Simulation summary

Crystal & Functional & Remark & Energy barrier measured from the isolated adsorbed reactants [eV] \\
\hline
the reaction CHCHC(O)CHCHC* + O* → CCHCHC(O)CHC* + OH* on Mo(110) & rev-vdW-DF2 & this method missed its lab check & 1.57 \\
step in which adsorbed CH3CH and adsorbed O react to give adsorbed CH2CH and adsorbed OH on Rh(111) & rev-vdW-DF2 & this method missed its lab check & 1.36 \\
step in which adsorbed CH3C(CH)OH and adsorbed O react to give adsorbed CH3C(C)OH and adsorbed OH on Ru(0001) & rev-vdW-DF2 & this method missed its lab check & 1.33 \\